Computed values

compound	space group	case	theory	remark	result
tungstenite (tungsten disulfide)	P63/mmc, no. 194	sulfur–tungsten divacancy (v_S–v_W), 2H polytype, at the measured lattice, charge 0, atom: S with 3 W at 2.35 to 2.43 Å, 3.1 Å from the defect	HSE06 ΔSCF on r2SCAN geometries	such values missed their lab check, which had only other elements	EB(S 2p) − EB(S 2p, perfect crystal) 0.26 eV
zincite (zinc oxide)	-	complex of lithium incorporated on the zinc sublattice and sulfur incorporated on the oxygen sublattice (Li_Zn–S_O), charge -1, atom: S with 3 Zn at 2.22 to 2.23 Å and 1 Li at 2.27 Å, part of the defect	HSE06 ΔSCF on r2SCAN geometries	such values missed their lab check, which had only other elements	ΔEB(S 2p) relative to S_O (q = 0) -0.92 eV
2H-molybdenum disulfide	-	tungsten incorporated on the molybdenum sublattice (W_Mo), 2H polytype, at the measured lattice, charge 0, atom: S with 1 W at 2.40 Å and 2 Mo at 2.41 Å, 2.4 Å from the defect	PBEsol ΔSCF on r2SCAN geometries	such values missed their lab check, which had only other elements	EB(S 2p) − EB(S 2p, perfect crystal) 0.05 eV
alpha-quartz silica	-	complex of nitrogen incorporated on the oxygen sublattice and sulfur incorporated on the oxygen sublattice (N_O–S_O), charge +1, atom: S with 1 N at 1.74 Å and 2 Si at 2.19 to 2.29 Å, part of the defect	HSE06 ΔSCF on r2SCAN geometries	such values missed their lab check, which had only other elements	ΔEB(S 2p) relative to S_O (q = 0) 3.70 eV
diamond cubic silicon	-	complex of a substitutional arsenic atom and a substitutional sulfur atom (As_Si–S_Si), charge +1, atom: S with 3 Si at 2.27 to 2.28 Å, part of the defect	PBEsol ΔSCF on r2SCAN geometries	such values missed their lab check, which had only other elements; one k-point can split like atoms by about 0.3 eV; less sure, as charge may have moved towards the hole	ΔEB(S 2p) relative to S_Si (q = 0) 0.18 eV